DFT results

Within optB88-vdW//rev-vdW-DF2, CH<sub>2</sub> on Mo(110) with 3.6 preadsorbed PF<sub>3</sub> per nm² (in-plane cell area 1.12 nm²) (remark: the same calculation in rev-vdW-DF2 missed its lab check on clean surfaces) is found to have a formation energy (against CH4(g) and H2(g)) of 0.19 eV and a change in adsorption energy from the clean surface (positive if weaker) of -0.12 eV.

one O2 molecule on free-standing monolayer h-BN with a ten-atom hole (two fused rings) whose 8 rim atoms each carry one H (the relaxed defect's two sides differ, and one is called the upper, at the transition state for passing through) was studied in HSE06-D3(BJ) on r2SCAN+rVV10 geometries (remark: the molecule can also react with the sheet), where its net spin moment equals 2 μB and its theoretical gap between the filled and empty levels at Γ (in a periodic sheet of 94 atoms) equals 2.60 eV.

Within RPBE ΔSCF on r2SCAN+rVV10 geometries, a C atom (bonded to H, 2 C and Mo; C-C 1.45 to 1.48 Å, C-Mo 2.27 Å) of intact adsorbed Mo(C6H6)2 on clean (110) surface of tungsten (surface coverage 0.88 nm⁻²) (remark: not checked against measurements; partly dissociated, with a bond stretched by over 18%) is found to have a core-level C 1s binding-energy shift (relative to C bonded to H, 2 C and Mo in gaseous Mo(C6H6)2, after adding the adsorbate-free surface's work function) of -1.48 eV.

Within GGA-PBEsol, the band of the C-C stretch of CH bonded to two C and Ru (the lower in wavenumber of 2 such; one mode per cell) at the reacting site before the step O-Ru(C5H5)* + HCOOH → O-Ru(O2CH)* + CpH (earlier: RuCp2 binds at O-H and loses Cp as CpH) on (101)-oriented alpha-cristobalite SiO<sub>2</sub> with 4.9 Q3 Si-OH surface sites per nm² (in-plane cell area of 1.6 nm²) (remark: not checked against measurements) is found to have an infrared intensity (per cell, field normal to the surface) of 7.0 km/mol.

An O atom (bonded to 2 In and 1 Ga; 2.99 Å from the defect) at an O vacancy with one H 4.3 Å away (charge +1; as H on metal; the missing O was bonded to 1 In and 2 Ga; the metals nearest to the vacant site are Ga at 1.9 Å, In at 2.0 Å, Ga at 2.3 Å, In at 2.9 Å and Ga at 3.5 Å) in amorphous In-Ga oxide (In:Ga = 1:2) was studied in LAK on r2SCAN geometries (remark: such values missed their lab check; a learned potential made the glass), where its quadrupole coupling C_Q of ¹⁷O equals 4.85 MHz.

An O atom (neighbours Ga at 1.84 Å (which has 4 O), Ga at 1.86 Å (4 O), Zn at 1.96 Å (4 O)) in amorphous Ga-Zn-O with Ga:Zn = 2:1 (defect-free, melt-quenched sample 5, broadened by 1 eV, energy scale aligned to the experimental peak of ZnO) was studied in LAK with a full core hole on r2SCAN geometries (remark: such values missed their lab check; a learned potential made the glass), where its onset of the O K-edge absorption (where the cross-section reaches 0.25 Mb) equals 532.72 eV, its centroid of the O K-edge absorption (over 528 to 548 eV) equals 538.62 eV, its peak energy of the O K-edge absorption (1st of 2 peaks) equals 534.9 eV and its peak energy of the O K-edge absorption (2nd of 2 peaks) equals 537.4 eV.

A Zn atom (bonded to 4 O; 3.06 Å from the defect) at an O vacancy (charge +2; the missing O was bonded to 4 Zn; nearest metals Zn at 2.1 Å, Zn at 2.4 Å, Zn at 2.5 Å, Zn at 3.1 Å and Zn at 3.2 Å) in amorphous In-Zn oxide (In:Zn = 1:5) was studied in LAK on r2SCAN geometries (remark: such values missed their lab check; a learned potential made the glass; includes a lasting rearrangement of the glass), where its quadrupole coupling C_Q of ⁶⁷Zn equals 24.5 MHz.

A free-standing 1.89 nm thick (110) film of hafnium disilicide in #63 (32 atomic planes, both surfaces truncated at the Si plane 0.38 Å above the next Si plane) was studied in PBEsol on rescaled r2SCAN geometries, where its density of states at the Fermi level equals 0.273 states/(eV atom).